compound, space group, case, theory, remark, result
IGZO, P2/m, "antimony on the gallium site (Sb_Ga), Ga and Zn ordered in rows, charge +1, spin 1/2, about Cs symmetry, nucleus: O with 1 Sb at 2.02 Å and 3 In at 2.25 to 2.27 Å, 2.02 Å from the atom with the most spin", HSE06, this charge is never the stable one, smallest-magnitude principal value of the ¹⁷O hyperfine tensor -74.6 MHz; ¹⁷O A-tensor eigenvalue of intermediate magnitude -74.7 MHz; principal component of A(¹⁷O) with the largest absolute value -120 MHz; core correction A1c to the ¹⁷O Fermi-contact hyperfine coupling 11.0 MHz
β-Ga2O3 (C2/m) with substitutional Ti_Ga at a concentration of 3.2×10²¹ cm⁻³ (8.33% of Ga sites), -, "periodic array of neutral dopants, site beside 6 O, at the undoped r2SCAN lattice", r2SCAN, "the same calculation in HSE06 missed its lab check; dopant states pin the Fermi level, so the carrier count is an estimate", "SOC-induced change in the optical effective mass (undoped host, rigid-band approximation, same electron concentration) 0.0 %"
"amorphous mixed oxide of indium, gallium and zinc in the atomic proportions 2:1:1", -, "O atom (bonded to 2 In, 1 Ga and 1 Zn; to 1 In, 1 Ga and 1 Zn without the defect; 3.90 Å from the defect) at interstitial H (charge +1; as a hydroxyl; nearest metals Zn at 2.5 Å, In at 2.6 Å, In at 2.7 Å, In at 2.9 Å and In at 3.2 Å)", LAK on r2SCAN geometries, such values missed their lab check; a learned potential made the glass, C_Q(¹⁷O) -2.01 MHz
low quartz (silica), -, "arsenic-fluorine pair (As_Si–F_O), charge 0, C1 symmetry, local vibrational mode: the only one, mainly a stretch of Si-F, in a phonon gap", RPBE at r2SCAN's lattice, "its lab check passed, but had no case like this", harmonic frequency ω 915 cm^-1
amorphous GaZnO_x (Ga/Zn = 1/2), -, "Zn atom (bonded to 5 O; 3.85 Å from the defect) at an O vacancy holding two H (charge +2; as one H on metal and a hydroxyl; the missing O was bonded to 1 Ga and 3 Zn; nearest metals Ga at 1.9 Å, Zn at 1.9 Å, Zn at 2.1 Å, Zn at 2.8 Å and Zn at 3.3 Å)", r2SCAN, "not checked against measurements; a learned potential made the glass; without the cell's charged background, about 0.2 eV higher per unit of positive charge; with the core hole its sign may differ", "initial-state Zn 1s core-level binding energy shift relative to the Zn average in the defect-free film -0.55 eV; Zn 1s binding energy shift in the initial-state approximation, relative to the same atom without the defect -0.03 eV"
bare RuAl(110), -, "C atom (in CH3; bonded to 3 H, and to Al and 2 Ru of the surface; one of 2 alike) of reacted InMe3 (split into CH3In (on Al and Ru) and 2 × CH3 (on Al and Ru)), coverage 1.00 per nm²", RPBE ΔSCF on r2SCAN+rVV10 geometries, not checked against measurements; other products may be lower, "EB(C 1s) + Φ(adsorbate-free surface) − EB(C 1s, C bonded to 3 H and In in gas-phase InMe3) -0.48 eV"
8-cation-layer free-standing (100) slab of NaCl-type MgO (Fm-3m), -, 2 adsorbed NH3 per face in a 2×2 cell (35 Å²), PBEsol on r2SCAN+rVV10 geometries, not checked against measurements; sensitive to the arrangement of H, magnitude of the vacuum-level offset between the two faces 0.00 eV
gas-phase DI channel e⁻ + MoH2Cl2 → 2e⁻ + MoHCl2⁺ + H, -, -, PBE0-D3(BJ)//ωB97X-D3(BJ), not checked against measurements, 0 K thermochemical limit for the reaction 11.18 eV
bare Mo(110), -, "GaCl3 adsorbed on a full inhibitor layer of aniline (bound by aniline → C6H6N* + ½ H2; 2.6 per nm²), 1.54 nm² cell", transition-state theory on optB88-vdW//r2SCAN+rVV10, not checked against measurements; with estimated vibrations, Arrhenius activation energy of molecular desorption at 250 °C 1.36 eV; log10 of the molecular desorption rate constant in s⁻¹ at 150 °C 1.0; log10 of the molecular desorption rate constant in s⁻¹ at 250 °C 4.1; log10 of the molecular desorption rate constant in s⁻¹ at 350 °C 6.2
"O-terminated TiN(111) (1 ML of O on the sites of the next N layer, with H on one third of the O atoms)", -, "surface O atom (bonded to 3 Ti, and to Zr of the adsorbate; 0.1 Å above the adsorbate-free surface's top heavy atom) beside intact adsorbed ZrCl4, adsorbed at an areal density of 1.08/nm²", r2SCAN+rVV10, an idealized termination, O-Ti bond length (min) 2.13 Å; longest O–Ti bond length 2.14 Å; substrate–adsorbate bond distance d(O–Zr) 2.04 Å
HI(ads) on Al3Ti(110) with Al termination, -, -, rev-vdW-DF2, "some starts fell apart, so it may be short-lived", I–H bond length in the adsorbate 1.65 Å
gas-phase DI channel e⁻ + IrF2Cl → 2e⁻ + IrFCl⁺ + F, -, -, CCSD(T)//ωB97X-D3(BJ), not checked against measurements, 0 K thermochemical limit for the reaction 13.46 eV
a-Si3N4 with 4.3 NH2/nm² and 4.3 NH/nm², -, "RuO4 adsorbed on a full inhibitor layer of acetylacetone (enol) (bound by Hacac + NH2* → C5H7O2* + NH3; 3.4 per nm²), supercell area 1.16 nm², p_gas = 10 Pa", transition-state theory on rev-vdW-DF2//r2SCAN+rVV10, not checked against measurements; one patch of a glass that a learned potential made; the slab has a lower form; with estimated vibrations, "lg θeq for molecular adsorption at 250 °C, with no reactions considered -8.4"
clean W(110) surface, -, "dichlorobis(cyclopentadienyl)hafnium adsorbed, simulation cell cross-section 1.13 nm²", transition-state theory on r2SCAN+rVV10, the adsorbed molecule has a nearly broken bond, Arrhenius activation energy of molecular desorption at 250 °C 2.49 eV; base-10 logarithm of the Arrhenius A factor for non-dissociative desorption in s⁻¹ at 250 °C 18.8; log10 of the molecular desorption rate constant in s⁻¹ at 150 °C -10.9; log10 of the molecular desorption rate constant in s⁻¹ at 250 °C -5.2; log10 of the molecular desorption rate constant in s⁻¹ at 350 °C -1.4; log10 of the molecular desorption rate constant in s⁻¹ at 450 °C 1.4
short-circuited Ru(0001)/Hf0.5Zr0.5O2(111)/Ru(0001) capacitor with a polar Pca2_1 film, -, "6 cation planes thick, ordered alloy, at +2% biaxial strain, hcp Ru strained to fit the film, abrupt single-domain model, polarization counted from cubic fluorite", r2SCAN+rVV10, the same calculation in HSE06 missed its lab check, n-type SBH (polarization away from the interface) 1.85 eV; EC − EF at the interface that the polarisation points towards 2.03 eV; p-type SBH (polarization away from the interface) 2.67 eV; Schottky barrier for holes ΦBp (P toward the contact) 2.48 eV
gas-phase reaction ScCl2(OtBu) → ScCl2 + OtBu, -, -, PBE0-D3(BJ), not checked against measurements, bond dissociation energy at 298 K (as an enthalpy) 480.6 kJ/mol; reaction entropy at a temperature of 298 K and a pressure of 1 bar 159 J/(mol K)
Si(CH3)3Cl(ads) on clean Ta(110), -, "coverage 0.81 per nm², reacted: split into SiC3H9 (on Ta) and Cl (on Ta), 1 Si-Cl bond opened", rev-vdW-DF2, the same calculation in r2SCAN+rVV10 missed its lab check; other products may be lower, reactive adsorption energy E_ads vs. gas-phase adsorbate (more negative = stronger binding) -2.51 eV
dissociative electron attachment to gas-phase CCl2I yielding Cl⁻ and CClI, -, -, B2GP-PLYP-D3(BJ)//ωB97X-D3(BJ), not checked against measurements, 0 K thermochemical limit for the reaction -0.48 eV
Ti(OH)3(H2O)3⁺ (aq), -, "six-coordinate, distorted octahedral, singlet spin state", ωB97M-V/SMD//B3LYP-D4 with no outer waters, -, lowest Ti–OH Wiberg bond index 1.01; max Wiberg BO for Ti–hydroxo bonds 1.04; lowest Ti–O(H2O) WBI 0.26; largest Ti–water Wiberg bond order 0.28
α-germanium, -, "vacancy-vacancy pair (Va_Ge–Va_Ge), at the measured lattice, charge -1, spin 1/2, about Cs symmetry, nucleus: Ge with 3 Ge at 2.48 to 2.50 Å, 3.42 Å from the atom with the most spin", HSE06, this charge is never the stable one; may be spin-contaminated, spin density integrated over the atom's Voronoi cell 0.180 electrons; spin-up minus spin-down s occupation in the atom's PAW sphere 0.038 electrons; p-orbital spin population in the atom's PAW sphere 0.068 electrons; Nd↑ − Nd↓ in the atom's PAW sphere 0.002 electrons
amorphous Ta2O5 film surface with an areal OH density of 4.7/nm², -, "reaction O-H* + HfCp(OMe)3 → O-Hf(OMe)3* + CpH (HfCp(OMe)3 = (cyclopentadienyl)trimethoxohafnium), supercell area 1.27 nm², p_gas = 10 Pa", transition-state theory on HSE06-D3(BJ)//r2SCAN+rVV10, r2SCAN+rVV10 missed its lab check on sticking probabilities; includes a rearrangement of the surface; one patch of a glass that a learned potential made; the slab has a lower form; with estimated vibrations, "lg(r_net / s⁻¹) per site, competing pathways excluded, T = 150 °C 1.0; lg(r_net / s⁻¹) per site, competing pathways excluded, T = 250 °C 3.3; lg(r_net / s⁻¹) per site, competing pathways excluded, T = 350 °C 2.5; lg(r_net / s⁻¹) per site, competing pathways excluded, T = 450 °C 1.3"
3C-SiC, F-43m, "Sr on C's site, charge +4, no free-carrier scattering", PBEsol (partly with r2SCAN force constants) + T-matrix and Boltzmann transport, "the same calculation in r2SCAN missed its lab check on dopants that give free carriers; the defect's scattering is probably a little low; from a small supercell, whose images affect the defect strongly; rough, as an atom is too loosely held to be harmonic", lattice thermal conductivity at 300 K for a defect concentration of 1 × 10¹⁷ cm⁻³ 481 W/m-K; 300 K lattice thermal conductivity at a defect density of 1E18 cm-3 467 W/m-K; phononic thermal conductivity at 300 K with 1 × 10¹⁹ defects per cubic centimetre 374 W/m-K; lattice heat conductivity for 1 × 10²⁰ defects per cubic centimetre at 300 K 161 W/m-K
Y3In5, Cmcm, "r2SCAN-relaxed structure, b < a < c", LAK + Boltzmann transport with a constant relaxation time, the same calculation in r2SCAN missed its lab check on Hall coefficients for a constant mean free path; the mean Hall coefficient's sign depends on the scattering that is assumed, "initial slope dρ_H/dB of the ordinary Hall resistivity for B ∥ a at 295 K (negative if electron-like) -1.30 ×10⁻¹⁰ m³/C; ordinary low-field Hall coefficient RH for B ∥ b at 295 K (negative for electrons) -5.59 ×10⁻¹⁰ m³/C; RH (ordinary, B → 0, B ∥ c, T = 295 K, negative if electron-like) -5.17 ×10⁻¹⁰ m³/C; low-field ordinary Hall constant at 295 K, averaged over field directions (positive if hole-like) -4.02 ×10⁻¹⁰ m³/C"
an isolated pair of neutral Si and Mn atoms, -, "lowest electronic state found, head-on collision, by centre-of-mass energy", scalar-relativistic r2SCAN, not checked against measurements, minimum internuclear distance at a collision energy of 1 eV 1.673 Å; minimum internuclear distance at a collision energy of 3 eV 1.575 Å; minimum internuclear distance at a collision energy of 10 eV 1.382 Å; minimum internuclear distance at a collision energy of 30 eV 1.147 Å; minimum internuclear distance at a collision energy of 100 eV 0.897 Å; minimum internuclear distance at a collision energy of 300 eV 0.674 Å